DFT results

With PBE, we obtain for the L10 CoPt (110) surface [P4/mmm] (9.5 Å thick film) a surface energy of 2.2 J/m2. With PBE, we obtain for the (001) surface plane of cobalt chromium silicide CoCrSi2 [P2_1] (13.7 Å thick film) a surface energy of 2.1 J/m2. Calculations on a neutral native Si interstitial (Si_i) in SnSi3Ge4 [P-43m] (32-atom host supercell, chemical potentials taken from the elemental phases) with r2SCAN yield an E_form of 4.4 eV. With LDA, we obtain for the (001) surface of Co2GeSi [P21] (17.8 Å film) a theoretical band-gap energy of 0.0 eV.